Simulation summary

| crystal | symmetry | case | theory | remark | result |
|---|---|---|---|---|---|
| hydroxylated α-cristobalite SiO<sub>2</sub>(101) (single silanols, 4.9 OH/nm²) | - | band of the umbrella of CH3 bonded to N (6 modes per cell) at the reacting site after the step O-H* + HfCp(NMe2)3 → O-Hf(NMe2)3* + CpH, cell area 1.6 nm² | r²SCAN+rVV10 | such values missed their lab check in r2SCAN+rVV10; the product may have lower forms | lowest harmonic frequency in the band 1420 cm^-1; harmonic wavenumber of the highest mode in the band 1453 cm^-1 |
| α-aluminum(III) oxide | - | vanadium at the Al position, neutral defect with 2 unpaired electrons, concentration 1 × 10²⁰ cm⁻³ | r²SCAN + T-matrix and Boltzmann transport | this method missed its lab check; leaves out scattering by the defect's spin or reorientation | average defect scattering rate of 2 THz phonons from the force-constant difference alone 0.086 ns⁻¹; average defect scattering rate of 3 THz phonons from the force-constant difference alone 0.45 ns⁻¹; average defect scattering rate of 4 THz phonons from the force-constant difference alone 1.5 ns⁻¹; average defect scattering rate of 6 THz phonons from the force-constant difference alone 8.8 ns⁻¹; average defect scattering rate of 8 THz phonons from the force-constant difference alone 23 ns⁻¹; average defect scattering rate of 12 THz phonons from the force-constant difference alone 52 ns⁻¹ |
| gallium monoarsenide (GaAs) | - | (N<sub>As</sub>–O<sub>As</sub>) defect complex, charge 0, spin 1/2, about Cs symmetry, nucleus: Ga with 1 N at 2.03 Å and 3 As at 2.48 to 2.50 Å, 3.38 Å from the atom with the most spin | r²SCAN on HSE06 geometries | this charge is never the stable one | net spin within the atom's Voronoi cell 0.014 electrons |
| CH<sub>4</sub> on the bare GaSb(110) surface | - | associative (non-dissociative) adsorption at 0.63 nm⁻² | RPBE-D3//r²SCAN+rVV10 | the same calculation in r2SCAN+rVV10 missed its lab check | E<sub>ads</sub> (negative for stable adsorption) -0.15 eV |
| decomposition of adsorbed COH to adsorbed OH and adsorbed atomic carbon on the Rh(100) surface | - | - | r²SCAN+rVV10//rev-vdW-DF2 | not checked against measurements | reaction energy with each species adsorbed separately -0.61 eV |
| asymmetric-dimer Si<sub>0.5</sub>Ge<sub>0.5</sub>(100)-p(2×2) dosed from the pristine state to 19.6 adsorbed O per nm² | - | reaction 1/2 O2(g) → O(surface), 1.23 nm² surface cell | RPBE//r²SCAN+rVV10 | r2SCAN+rVV10 missed its lab check on metals; a rebuilt layer, which a real surface needn't reach; one random arrangement of the alloy | integral reaction energy at this coverage, averaged from zero coverage -3.45 eV; average reaction energy from 13.1 per nm² to this coverage -3.22 eV |
| otherwise H-covered AlN(0001) | - | reaction NH3(g) + C2H5* → NH2* + C2H6(g) (exchange with a surface group; the molecule's H atom bonds to the surface group's C atom, and the rest of the molecule stays on the surface) at a surface Al atom, H on three top atoms in four, a neighbouring Al bears H, 1.00 nm² cell | RPBE//r²SCAN+rVV10 | not checked against measurements; a higher saddle may lie on the way; the barrier may be largely the molecule's release from another site | activation barrier from the adsorbed state 1.21 eV; relative energy of the transition state (zero = separated reactants) -0.58 eV; reverse barrier height with respect to the products in their adsorbed state 1.02 eV |
| (0001) β-Si<sub>3</sub>N<sub>4</sub> bearing 6.0 Si-H bonds and 6.0 NH groups per nm² | - | etch step (*N)2(*NH)SiH + HF(g) + NH3(g) → (*N)(*NH)SiHF + *NH + NH3(g) (HF breaking the Si-N back bond (to *N), with NH3 as the proton's relay), 1.50 nm² surface cell | rev-vdW-DF2//r²SCAN+rVV10 | r2SCAN+rVV10 missed its lab check on barriers | energy barrier from the adsorbed reactants to the transition state 1.06 eV; transition state energy E<sub>TS</sub> referenced to the free reactants -0.05 eV; energy barrier for the back reaction from the adsorbed product complex 0.18 eV |
| h-BN (monolayer, free-standing), defect: Nb_N | - | - | rev-vdW-DF2 | the same atoms are lower as another defect; such values missed their lab check | (+1/0) charge transition level above the VBM 0.97 eV; position of the +1/0 defect transition level relative to E<sub>vac</sub> -5.00 eV; acceptor ionization energy (0/−1) 3.33 eV; position of the 0/-1 defect transition level relative to E<sub>vac</sub> -2.65 eV |
| indium gallium oxide (amorphous, 1 In per 5 Ga) | - | O atom (bonded to 2 In and 2 Ga; 2.61 Å from the defect) at an O vacancy holding one H (charge -1; as H on metal; the missing O was bonded to 4 Ga; nearest metals Ga at 1.4 Å, Ga at 1.8 Å, Ga at 2.3 Å, Ga at 2.5 Å and Ga at 3.3 Å) | r2SCAN | such values missed their lab check; a learned potential made the glass; it may ionize in a larger cell; metals trap two of the electrons, and in HSE06 such forms are almost never as stable as charge +1 | ¹⁷O C_Q 2.79 MHz; quadrupolar asymmetry parameter η<sub>Q</sub> 0.27 |
| elemental silicon (Si) | - | (Ag<sub>Si</sub>–H<sub>i</sub>) defect complex, charge 0, spin 1, about C3v symmetry, nucleus: Si with 1 H at 1.49 Å and 3 Si at 2.33 Å, 4.29 Å from the atom with the most spin | DD-PBE0 on HSE06 geometries | not fully relaxed | net spin within the atom's Voronoi cell 0.007 electrons |
| near-interfacial V_N in an amorphous Al<sub>2</sub>O<sub>3</sub>/Si<sub>3</sub>N<sub>4</sub> bilayer, both layers amorphous | - | interface 2, depth 3.1 Å into a-Si<sub>3</sub>N<sub>4</sub>, 3 silicon neighbors | HSE06 | one site in one model; a metastable level; not converged with the cell's size; this method missed its lab check; includes rebonding | energy of the vertical 0 → +1 charge transition level measured from the valence band edge of amorphous Si<sub>3</sub>N<sub>4</sub> 1.51 eV; E(q = +1, geometry of q = 0) − E(q = +1, relaxed geometry) 1.68 eV; offset ΔQ of the potential energy minima in the configuration coordinate diagram, +1/0 4.7 amu^½ Å |
| rhombohedral Bi<sub>3</sub>SbTe<sub>6</sub> | R-3m | Sn<sub>Te</sub>, ordered alloy, Wyckoff position 6c with 3 Bi neighbors at an average distance of 3.07 Å, chemical potentials of the pure elements | r²SCAN+rVV10 with HSE06 band edges | not checked against measurements | ΔH<sub>f</sub> (E<sub>F</sub> = E<sub>VBM</sub> + E<sub>g</sub>/2) 1.36 eV; equilibrium charge state for a mid-gap Fermi level -2 e |
| cubic iridium (Ir) | Fm-3m | K diffusing by the vacancy mechanism, occupying the Ir lattice site, associated with a missing Ir atom | r2SCAN | - | Bader charge on K at the saddle point 0.57 e; K magnetic moment at the saddle point 0 μ_B; defect relaxation volume in the saddle-point configuration 5.8 Å^3; shortest K-Ir interatomic distance at the saddle point 2.68 Å |
| Hf_Cu in a-Cu<sub>50</sub>Ta<sub>50</sub> | - | site-averaged | r2SCAN | not checked against measurements; a learned potential made the glass; only 1 site gave a value; sites were chosen for an easy hop of the host's atom | vacancy binding energy, E<sub>b</sub>, with a neighbouring Cu vacancy (positive if attractive) 0.00 eV; E<sub>m</sub> (hop into adjacent Cu vacancy) 0.65 eV |
| bilayer of GaSe-type Ga2SeTe (Te-Ga-Ga-Se from the bottom) on GaSe-type Ga2SeTe (Se-Ga-Ga-Te from the bottom) sliding from AbbA BaaB to AbbA CbbC stacking | - | bottom-up stacking notation, uppercase anions | r²SCAN+rVV10 | not checked against measurements; the shear stress is rough | peak interlayer shear stress (out of AbbA BaaB stacking) 289 MPa |
| clean C54-TiSi<sub>2</sub>(001) slab | - | Ti atom (bonded to 4 Br, and to 2 Si and 2 Ti of the surface) of intact adsorbed TiBr4, adsorbate coverage of 0.64 per nm² | r²SCAN ΔSCF on r²SCAN+rVV10 geometries | its lab check passed, but had no case like this; the thin slab distorts; the surface is metastable, as it has a lower form; partly dissociated, with a bond stretched by over 18%; less sure for a transition metal in a compound | E<sub>B</sub>(Ti 2p3/2) − E<sub>B</sub>(substrate Ti 2p3/2) 0.98 eV; Ti 2p3/2 initial-state shift vs. the substrate line 1.31 eV; final-state term of ΔE<sub>B</sub>(Ti 2p3/2) relative to the substrate peak -0.33 eV |
| m-HfO2 | - | technetium on the hafnium site, charge +2, spin 1/2, about C1 symmetry, nucleus: Tc with 7 O at 1.82 to 2.27 Å, part of the defect and with the most spin | HSE06 | transition-metal guests' couplings missed their lab check; the orbital term is left out, and may be large | ⁹⁹Tc dipolar hyperfine constant b (A∥ = a + 2b) 137 MHz |
| indium zinc oxide (amorphous, 2 In per 1 Zn) | - | O atom (bonded to 3 In at 2.02 to 2.13 Å), pristine, quenched model 7 | HSE06 on r²SCAN geometries | such values missed their lab check; a learned potential made the glass | ¹⁷O C_Q 4.43 MHz |
| lone W adatom on the Cu-alloyed Ru(0001) surface, with Cu in 25% of top-layer sites | - | - | PBEsol | not checked against measurements; the added element's arrangement is assumed | minimum activation energy for surface diffusion by hopping 1.418 eV |
| amorphous In-Ga-Zn-O (In:Ga:Zn = 1:1:4) | - | Zn atom (with a share of the trapped electrons; neighbours O at 1.95, 2.00 and 2.15 Å; nearest metal In at 2.72 Å; 1.75 Å from the defect) at an O vacancy (charge 0; the missing O was bonded to 2 In and 2 Zn; nearest metals In at 1.5 Å, Zn at 1.8 Å, Zn at 2.2 Å, Ga at 3.0 Å and In at 3.1 Å) | LAK ΔSCF on r²SCAN geometries | not checked against measurements; a learned potential made the glass | E<sub>B</sub>(Zn 2p) − ⟨E<sub>B</sub>(Zn 2p, defect-free film)⟩ 0.22 eV |
| β-Ga2O3 | C2/m | Fe on Ga's site next to Hf on Ga's site, charge +1, spin 5/2, on the Ga site with 6 O at a mean 2.00 Å and the Ga site with 6 O at a mean 2.00 Å, about C1 symmetry, nucleus: O with 2 Ga at 1.84 Å and 1 Fe at 1.96 Å, 1.96 Å from the atom with the most spin | r²SCAN on HSE06 geometries | in a test radical the isotropic part was over 25% off the all-electron value | isotropic hyperfine interaction with the oxygen-17 nucleus -17.9 MHz; anisotropic ¹⁷O hyperfine coupling constant b (A∥ = a + 2b) -1.72 MHz |
| a Ga vacancy near the interface of pseudomorphic Al0.25Ga0.75N on GaN(0001) | - | 1.6 Å into the Al0.25Ga0.75N from interface 1, the Ga face, (0001), of GaN against Al0.25Ga0.75N, at a site bonded to 4 N | HSE06 | one site in one model; a metastable level; the defect moves or rebonds away from this site; a broken-symmetry spin state; this method missed its lab check | thermodynamic charge transition level ε(+2/+1) referenced to the GaN valence band maximum 0.86 eV; E<sub>CBM</sub>(GaN) − ε(+2/+1) 2.35 eV; thermodynamic charge transition level ε(+2/+1) referenced to the Al<sub>0.25</sub>Ga<sub>0.75</sub>N valence band maximum 1.06 eV; E<sub>CBM</sub>(Al<sub>0.25</sub>Ga<sub>0.75</sub>N) − ε(+2/+1) 2.66 eV |
| SiC | P63mc | recoiling C atom, 4H polytype, on one of the polytype's inequivalent sites, bonded to 4 Si, 192-atom cell at 0 K, kicked along [-1 0.52 0.48 0.73], 45° from pointing at a bonded neighbour, on a line that passes 0.9 Å from the Si atom 4.3 Å ahead | r²SCAN molecular dynamics | not checked against measurements | total formation energy of the relaxed defects left by a recoil of 29.7 eV 11.86 eV |